DFT results

Task: estimate the optB88-vdW//rev-vdW-DF2 result for the cleavage of CH3CH2I* into C2H5* and I* on the (111) face of rhodium predosed with 2.5 Me-amd per square nanometre (1.57 nm² cell, Me-amd: N,N'-dimethylacetamidinate) (remark: not checked against measurements).
Answer: surface reaction energy ΔE, each adsorbate in its own cell -1.51 eV

Q: What does RPBE//r²SCAN+rVV10 give for the reaction SiH2Cl* → SiH2* + Cl* (decomposition of an adsorbed fragment; the group's Cl moves to a surface Si atom that is three or more bonds from its site, and its Si atom bonds to a surface Si atom that is two bonds from its site) at the two atoms of one dimer (Si-SiH2Cl and Si-Cl) on otherwise clean Si(001)-2×1, with one P atom just under the site (2.36 nm² cell) (remark: not checked against measurements; the reference surface relaxed to a lower form)?
A: The reaction energy is -0.78 eV.

Task: estimate the optB88-vdW//rev-vdW-DF2 result for the reaction Zr(C2H5)CpCl2* + H* → ZrCpCl2* + C2H6* on Al-terminated D023-ZrAl3(110) (remark: this method puts whole depositions too far uphill; a bond is so stretched that an adsorbate may be little more than its pieces).
Answer: surface reaction energy ΔE, each adsorbate in its own cell -0.68 eV

Task: estimate the rev-vdW-DF2 result for the reaction Si(CH3)3(OCH(CH2N(CH3)2)(CH3))* → dmap* + Si(CH3)3* on Cu(111) (dmap: 1-dimethylamino-2-propoxide) (remark: not checked against measurements).
Answer: surface reaction energy ΔE, each adsorbate in its own cell 0.35 eV

Task: estimate the r²SCAN+rVV10 result for the reaction O-AlMe(OiPr)* + O3 → O-Al(OiPr)(CH2-OOOH)* (oxidant's insertion; following O-H* + AlMe2(OiPr) → O-AlMe(OiPr)* + CH4; the grafted Al is bonded to one O and one OH of the surface) on hydroxylated alpha-Al2O3 (0001) surface with 15.3 bridging OH groups per square nanometre (1.37 nm² surface cell) (remark: not checked against measurements; other bonds change too).
Answer: energy of reaction, from isolated reactants to product -5.02 eV

Q: What does rev-vdW-DF2 give for HfN(100), Hf/N-terminated: cyclo[CH2CH2CH2CHCH]* → cyclo[CH2CH2CHCHCH]* + H* (remark: not checked against measurements)?
A: The surface reaction energy ΔE, each adsorbate in its own cell is -0.17 eV.

Q: What does r²SCAN+rVV10//rev-vdW-DF2 give for Ti5Si3(0001), Si/Ti-terminated: cyclo[CH(SiH)CHCHCHCH]* → cyclo[CH(Si)CHCHCHCH]* + H* (remark: not checked against measurements; run without spin, with rev-vdW-DF2's change with spin added; the program warned about an electronic state)?
A: The surface reaction energy ΔE, each adsorbate in its own cell is -0.89 eV.

Q: What does r²SCAN+rVV10 give for the etch step PF3(g) → F (on 1 Si) + PF2 (on 1 N and 1 Si) (PF3 breaking its P-F bond) on bare β-Si3N4(0001) (1.50 nm² cell) (remark: not checked against measurements; the surface is metastable, as it has a lower form)?
A: The ΔE_rxn from isolated reactants to product is -4.72 eV.